When Va_S in La₃MgAlS₇ in #173 (site 6c at 0.1 0.58 0.27, in the growth that favours it most) is calculated with r2SCAN with HSE06 band edges, the defect formation energy at mid-gap is 0.50 eV.

We ran r2SCAN with HSE06 band edges on Sr on Ag's site in AgBi4F13 in I-4 (in the growth that favours it most) (remark: further charges may be stable) and found that its defect formation energy at mid-gap is 0.65 eV.

When Va_Sn in CuAlSnSe₄ in #82 (in the growth that favours it most) is calculated with r2SCAN+rVV10 with HSE06 band edges (remark: further charges may be stable), the defect formation energy at mid-gap is 1.43 eV.

We ran r2SCAN with HSE06 band edges on interstitial Sc in Sc2W3O12 in Pbcn (in the growth that favours it most) (remark: further charges may be stable) and found that its defect formation energy at mid-gap is 1.23 eV.